crystal, space group, theory, remark, energy relative to the P1 phase [meV atom⁻¹]
SiO2, P6222, PBE, -, -28.29
tetragonal WO3, P4/ncc, rSCAN, doubtful: it includes the strain energy of another functional's geometry, -46.03
ordered Ge0.125Si0.875, "P-43m, No. 215", r2SCAN, doubtful: it includes the strain energy of another functional's geometry, 0.28
AlSb, Pa-3, LDA, doubtful: it includes the strain energy of another functional's geometry, -134.3